Computed values

Ni(EtCp)2 adsorbed on hydroxylated α-Al2O3(0001), with 15.3 bridging OH per nm², adsorbed without dissociation, 0.73/nm² by r2SCAN+rVV10 => Bader charge on the adsorbate (net, positive for electron loss) -0.01 e, ΔE_vac on adsorption 0.12 eV, absolute Hirshfeld spin moment of the adsorbate 2.01 μ_B
gaseous TiH2F2, name: difluorodihydridotitanium by B2GP-PLYP-D3(BJ)//ωB97X-D3(BJ) (remark: not checked against measurements) => vertical ionization potential 11.97 eV, adiabatic ionisation potential (AIP) for forming the rearranged cation 8.03 eV, EA_v 1.23 eV, adiabatic electron affinity (EA_a) 1.70 eV, vertical detachment energy (VDE) of the anion 2.04 eV